Calculated properties

PBEsol on r²SCAN+rVV10 geometries predicts that an MFM capacitor at V = 0 (film: Pca21 Hf$_{0.5}$Zr$_{0.5}$O$_{2}$ (001), both electrodes: W (110)) (8 cation planes thick, ordered alloy, bcc W strained to fit the film, abrupt single-domain model, polarization counted from cubic fluorite, with 1 O added for each outermost cation at its top interface) (remark: not checked against measurements; such voltages were far off in lab checks, mostly with the wrong sign) has a built-in voltage (top electron barrier minus bottom, at zero displacement field) of 0.06 V.
TASK on r²SCAN+rVV10 geometries predicts that an MFM capacitor at V = 0 (film: Pca21 Hf$_{0.5}$Zr$_{0.5}$O$_{2}$ (111), both electrodes: Ru (0001)) (6 cation planes thick, ordered alloy, hcp Ru strained to fit the film, abrupt single-domain model, polarization counted from cubic fluorite, with 1/2 N added for each outermost cation at its top interface) (remark: not checked against measurements; such voltages were far off in lab checks, mostly with the wrong sign) has a built-in voltage (top electron barrier minus bottom, at zero displacement field) of 0.21 V.